Calculated properties

Formula, System, Method, Remark, Shortest bond length Br-Ru (to the surface) [Å], Longest bond length Br-Ru (to the surface) [Å], Height above the adsorbate-free surface's top heavy atom [Å]
"O-precovered Ru(0001) (0.25 ML, hcp sites, 2×2)", "Br atom (bonded to 3 Ru of the surface; one of 2 alike) of reacted SiBr4 (split into Br2Si (on O and Ru) and 2 × Br (on Ru)), coverage = 0.99/nm2", r²SCAN+rVV10, other products may be lower, 2.58, 2.62, 1.0